Calculated properties

- As1 Pt2 Sn1 Sr1 in P2_1/m, (100) facet, 9.1 Å film: HSE workfunction 4.05 eV
- Al4 Co1 Ni4 Ti1 in P1, neutral Ti-on-Al antisite (next to 2 Co and 6 Ni), 30-atom cell: r²SCAN DOS near EF (about ±0.4 eV) 0.535 states/eV per atom